Computed values

[PBEsol] Cs2BaCd2Se4 [#12], +3.6% strain along [100], no Poisson relaxation: calculated E_g = 1.43 eV
[HSE06] InGa2As3 [#119]: calculated E_g = 0.82 eV
[HSE06] ordered CdSn0.5Si0.5P2 [#82], biaxially strained by -2.4% in the (110) plane: calculated E_g = 1.96 eV
[MS1] Al3B2P5 [Imm2]: calculated E_g = 1.17 eV